DFT results

Task: estimate the r²SCAN ΔSCF on r²SCAN+rVV10 geometries result for a surface Si atom (bonded to H and 3 N; 0.2 Å below the adsorbate-free surface's top heavy atom) beside reacted AsH3 (split into AsH (on N and Si), H (on Si) and H (on N)) on clean β-Si$_{3}$N$_{4}$(0001) slab (at a coverage of 0.67/nm²) (remark: its lab check passed, but had no case like this; the surface is metastable, as it has a lower form; other products may be lower).
Answer: BE(Si 2p3/2) relative to E$_{vac}$ of the surface prior to adsorption (single-line experimental calibration) 107.00 eV, ΔBE(Si 2p3/2) vs. the substrate peak 0.19 eV, initial-state contribution to the substrate-referenced silicon 2p3/2 binding-energy shift 0.04 eV and Si 2p3/2 final-state shift vs. the substrate line 0.15 eV

Q: What does PBEsol ΔSCF on r²SCAN+rVV10 geometries give for a surface Si atom (bonded to H and 3 Si; 1.1 Å below the adsorbate-free surface's top heavy atom) beside reacted HBr (split into Br (on Si) and H (on Si)) on adsorbate-free Si(111) (2×2) surface with adatoms and rest atoms (at a coverage of 0.65/nm²) (remark: its lab check passed, but had no case like this; the real surface's full reconstruction is left out; other products may be lower)?
A: The BE(Si 2p3/2) relative to E$_{vac}$ of the surface prior to adsorption (single-line experimental calibration) is 104.37 eV and the ΔBE(Si 2p3/2) vs. the substrate peak is 0.15 eV.

Task: estimate the r²SCAN ΔSCF on r²SCAN+rVV10 geometries result for a Si atom (bonded to H and 3 Cl, and to Al of the surface) of intact adsorbed SiHCl3 on pristine aluminum (111) substrate (at a coverage of 0.91/nm²) (remark: its lab check passed, but had no case like this; partly dissociated, with a bond stretched by over 18%; at best metastable, as a reacted form is lower).
Answer: Si 2p3/2 binding energy (referenced to the Fermi level, calibrated to one measured line) 100.93 eV

Q: What does r²SCAN ΔSCF on r²SCAN+rVV10 geometries give for a Si atom (in SiH3; bonded to 3 H, and to 3 Cu of the surface) of the adsorbed product of the step SiH3(NiPr2) → SiH3* + NiPr2* on bare Cu(111) (coverage 1.14 per nm²) (remark: its lab check passed, but had no case like this; the product may have lower forms)?
A: The Si 2p3/2 binding energy (referenced to the Fermi level, calibrated to one measured line) is 99.65 eV.

Q: What does PBEsol ΔSCF on r²SCAN+rVV10 geometries give for a Si atom (in Cl5Si2; bonded to 3 Cl and Si) of the adsorbed product of the step O-H* + Si2Cl6 → O-Si(SiCl3)Cl2* + HCl (SiCl3 = trichlorosilyl) on monoclinic HfO$_{2}$(001) hydroxylated to 7.6 bridged OH groups/nm² (at a coverage of 0.95/nm²) (remark: its lab check passed, but had no case like this; the product may have lower forms)?
A: The BE(Si 2p3/2) relative to E$_{vac}$ of the surface prior to adsorption (single-line experimental calibration) is 106.98 eV.

Task: estimate the HSE06 ΔSCF on r²SCAN+rVV10 geometries result for a Si atom (in C6H18BiClSbSi2; bonded to 3 C and Sb; one of 2 alike) of the adsorbed product of the step O-BiCl2* + Sb(SiMe3)3 → O-BiCl(Sb(SiMe3)2)* + SiMe3Cl (earlier: BiCl3 binds at O-H and loses Cl as HCl) on α-cristobalite SiO2(101) with 4.9 single silanols per nm² (coverage 0.61 per nm²) (remark: its lab check passed, but had no case like this; the product may have lower forms; less sure, as electrons probably drifted into a level that the hole pulls down).
Answer: BE(Si 2p3/2) relative to E$_{vac}$ of the surface prior to adsorption (single-line experimental calibration) 105.42 eV and ΔBE(Si 2p3/2) vs. the substrate peak -3.27 eV

Q: What does r²SCAN ΔSCF on r²SCAN+rVV10 geometries give for a surface Si atom (bonded to 2 Si and 2 Ti, and to C of the adsorbate; level with the adsorbate-free surface's top heavy atom; one of 2 alike) beside reacted CF (split into C (on Si and Ti) and F (on Ti)) on bare TiSi$_{2}$ (001) substrate (C54 phase) (at a coverage of 0.64/nm²) (remark: its lab check passed, but had no case like this; the thin slab distorts; the surface is metastable, as it has a lower form; other products may be lower)?
A: The Si 2p3/2 binding energy (referenced to the Fermi level, calibrated to one measured line) is 99.62 eV, the ΔBE(Si 2p3/2) vs. the substrate peak is 0.65 eV, the initial-state contribution to the substrate-referenced silicon 2p3/2 binding-energy shift is 0.54 eV and the Si 2p3/2 final-state shift vs. the substrate line is 0.11 eV.

Task: estimate the HSE06 ΔSCF on r²SCAN+rVV10 geometries result for a Si atom (in a molecule with no bond to the surface; bonded to H and 3 N) of intact adsorbed SiH(NMe2)3 on α-Al$_{2}$O$_{3}$ (0001) (hydroxylated, bridging OH: 15.3 nm⁻²) (at a coverage of 0.73/nm²) (remark: its lab check passed, but had no case like this).
Answer: BE(Si 2p3/2) relative to E$_{vac}$ of the surface prior to adsorption (single-line experimental calibration) 105.38 eV